Simulation summary

Ca2PoTe (P4/mmm) / DD-r²SCANH / calculated bandgap energy 2.6 eV
Rb5Cl4I (C2/m) / HSE06 / calculated bandgap energy 5.0 eV
Li3Cs2At5 (C2/m), (0 1 0) slab, d_slab = 7.2 Å / HSE06 / calculated bandgap energy 3.6 eV
AlZn2AgO4 (Fmm2) / AK13 / calculated bandgap energy 1.5 eV
HgSnSe (P3m1), (11-20) surface, 4.1 Å film / HSE06 / calculated bandgap energy 1.6 eV
Ca4N2BrI (R-3m), (11-20) slab, d_slab = 7.4 Å / PBEsol / calculated bandgap energy 1.4 eV
ScMoO4F (C2/m) / HSE06 / calculated bandgap energy 5.3 eV
TaW2Mo2 (R-3m), (0001) surface, 4.6 Å film / HSE03 / calculated bandgap energy 0.0 eV
distrontium silicate (Fddd), (0 1 0) slab, d_slab = 5.1 Å / r²SCAN+D3(BJ)-ATM / calculated bandgap energy 3.2 eV
NiPt3W (C2/c), (1 1 0) slab, d_slab = 8.4 Å / HSE06 / calculated bandgap energy 0.0 eV
ZrY2Mg6 (P6/mmm), (10-10) slab, d_slab = 7.7 Å / HSE06 / calculated bandgap energy 0.0 eV
CuAl2AsSe2 (I-4m2), (100) surface, 7.9 Å film / HSE06 / calculated bandgap energy 0.8 eV
Ta2HfGe2 (P4/mbm), (1 0 1) slab, d_slab = 12.5 Å / r2SCAN / calculated bandgap energy 0.0 eV
TiZrS4 (P2/m), 2D slab, layer count 2 / r2SCAN / calculated bandgap energy 0.6 eV
caesium hexachloroplumbate(IV) (P-3m1), (10-10) slab, d_slab = 18.9 Å / HSE06 / calculated bandgap energy 2.8 eV
IrYSi (Pnma), (0 1 0) slab, d_slab = 6.3 Å / PBEsol / calculated bandgap energy 0.0 eV; vs lab value: bulk IrYSi (Pnma): band gap 0 eV (a metal, no gap)
Cs3H2F (Immm), (0 0 1) slab, d_slab = 19.6 Å / HISS+SOC / calculated bandgap energy 3.3 eV
Cu3SbTe4 (Pmn2_1) / LDA / calculated bandgap energy 0.0 eV
CoAuO2 (R-3m), (11-20) slab, d_slab = 4.3 Å / r²SCAN+rVV10 / calculated bandgap energy 0.0 eV
Bi5InMg6 (P-1), (0 1 0) slab, d_slab = 13.1 Å / HSE06 / calculated bandgap energy 0.0 eV
Zn3Al3As2PS3 (Cm) / mTASK / calculated bandgap energy 3.2 eV
CoLaSb2 (P4/nmm), (1 0 1) slab, d_slab = 11.9 Å / HSE03 / calculated bandgap energy 0.0 eV
PdAgZn2 (P4/mmm), (110) surface, 8.0 Å film / PBEsol / calculated bandgap energy 0.0 eV
Mo2WVSi8 (Cmm2), (0 1 0) slab, d_slab = 3.9 Å / HSE06 / calculated bandgap energy 0.0 eV